| formula | system | theory | result |
|---|---|---|---|
| isolated system of one neutral gallium atom and one neutral zirconium atom | in the lowest electronic state located | scalar-relativistic r2SCAN | relative energy E_rel of the second-lowest vs. the lowest electronic configuration found at 0.3 Å 0.17 eV; relative energy E_rel of the second-lowest vs. the lowest electronic configuration found at 0.35 Å 0.19 eV; relative energy E_rel of the second-lowest vs. the lowest electronic configuration found at 0.4 Å 0.02 eV; relative energy E_rel of the second-lowest vs. the lowest electronic configuration found at 0.45 Å 0.95 eV; relative energy E_rel of the second-lowest vs. the lowest electronic configuration found at 0.6 Å 0.45 eV; relative energy E_rel of the second-lowest vs. the lowest electronic configuration found at 0.7 Å 0.38 eV |
| isolated system of one neutral iron atom and one neutral nickel atom | in the lowest electronic state located | scalar-relativistic r2SCAN | relative energy E_rel of the second-lowest vs. the lowest electronic configuration found at 0.8 Å 0.47 eV; relative energy E_rel of the second-lowest vs. the lowest electronic configuration found at 0.9 Å 0.23 eV; relative energy E_rel of the second-lowest vs. the lowest electronic configuration found at 1 Å 0.17 eV; relative energy E_rel of the second-lowest vs. the lowest electronic configuration found at 1.1 Å 0.17 eV; relative energy E_rel of the second-lowest vs. the lowest electronic configuration found at 1.2 Å 0.18 eV; relative energy E_rel of the second-lowest vs. the lowest electronic configuration found at 1.3 Å 0.39 eV |
| an isolated pair of neutral Ar and Sb atoms | lowest electronic state found | scalar-relativistic r2SCAN | relative energy E_rel of the second-lowest vs. the lowest electronic configuration found at 0.3 Å 0.61 eV; relative energy E_rel of the second-lowest vs. the lowest electronic configuration found at 0.35 Å 0.95 eV; relative energy E_rel of the second-lowest vs. the lowest electronic configuration found at 0.4 Å 0.01 eV; relative energy E_rel of the second-lowest vs. the lowest electronic configuration found at 0.5 Å 0.36 eV; relative energy E_rel of the second-lowest vs. the lowest electronic configuration found at 0.7 Å 0.88 eV; relative energy E_rel of the second-lowest vs. the lowest electronic configuration found at 0.8 Å 0.26 eV |
| isolated system of one neutral molybdenum atom and one neutral rhodium atom | in the lowest electronic state located | scalar-relativistic r2SCAN | relative energy E_rel of the second-lowest vs. the lowest electronic configuration found at 0.9 Å 0.48 eV; relative energy E_rel of the second-lowest vs. the lowest electronic configuration found at 1 Å 0.11 eV; relative energy E_rel of the second-lowest vs. the lowest electronic configuration found at 1.1 Å 0.05 eV; relative energy E_rel of the second-lowest vs. the lowest electronic configuration found at 1.2 Å 0.25 eV; relative energy E_rel of the second-lowest vs. the lowest electronic configuration found at 1.3 Å 0.46 eV; relative energy E_rel of the second-lowest vs. the lowest electronic configuration found at 1.4 Å 0.49 eV |
| isolated system of one neutral cobalt atom and one neutral rhodium atom | in the lowest electronic state located | scalar-relativistic r2SCAN | relative energy E_rel of the second-lowest vs. the lowest electronic configuration found at 0.8 Å 0.83 eV; relative energy E_rel of the second-lowest vs. the lowest electronic configuration found at 0.9 Å 0.75 eV; relative energy E_rel of the second-lowest vs. the lowest electronic configuration found at 1 Å 0.59 eV; relative energy E_rel of the second-lowest vs. the lowest electronic configuration found at 1.1 Å 0.47 eV; relative energy E_rel of the second-lowest vs. the lowest electronic configuration found at 1.2 Å 0.43 eV; relative energy E_rel of the second-lowest vs. the lowest electronic configuration found at 1.3 Å 0.55 eV |
| isolated system of one neutral fluorine atom and one neutral nickel atom | in the lowest electronic state located | scalar-relativistic r2SCAN | relative energy E_rel of the second-lowest vs. the lowest electronic configuration found at 0.5 Å 0.69 eV; relative energy E_rel of the second-lowest vs. the lowest electronic configuration found at 0.6 Å 0.07 eV; relative energy E_rel of the second-lowest vs. the lowest electronic configuration found at 0.7 Å 0.42 eV; relative energy E_rel of the second-lowest vs. the lowest electronic configuration found at 0.8 Å 0.24 eV; relative energy E_rel of the second-lowest vs. the lowest electronic configuration found at 0.9 Å 0.14 eV; relative energy E_rel of the second-lowest vs. the lowest electronic configuration found at 1 Å 0.40 eV |
| isolated system of one neutral argon atom and one neutral vanadium atom | in the lowest electronic state located | scalar-relativistic r2SCAN | relative energy E_rel of the second-lowest vs. the lowest electronic configuration found at 0.9 Å 0.48 eV; relative energy E_rel of the second-lowest vs. the lowest electronic configuration found at 1 Å 0.64 eV; relative energy E_rel of the second-lowest vs. the lowest electronic configuration found at 1.1 Å 0.22 eV; relative energy E_rel of the second-lowest vs. the lowest electronic configuration found at 1.2 Å 0.09 eV; relative energy E_rel of the second-lowest vs. the lowest electronic configuration found at 1.3 Å 0.02 eV; relative energy E_rel of the second-lowest vs. the lowest electronic configuration found at 1.4 Å 0.06 eV |
| isolated system of one neutral strontium atom and one neutral molybdenum atom | in the lowest electronic state located | scalar-relativistic r2SCAN | relative energy E_rel of the second-lowest vs. the lowest electronic configuration found at 1.5 Å 0.45 eV; relative energy E_rel of the second-lowest vs. the lowest electronic configuration found at 1.6 Å 0.70 eV; relative energy E_rel of the second-lowest vs. the lowest electronic configuration found at 1.8 Å 0.73 eV; relative energy E_rel of the second-lowest vs. the lowest electronic configuration found at 2 Å 0.07 eV; relative energy E_rel of the second-lowest vs. the lowest electronic configuration found at 2.2 Å 0.40 eV; relative energy E_rel of the second-lowest vs. the lowest electronic configuration found at 2.4 Å 0.37 eV |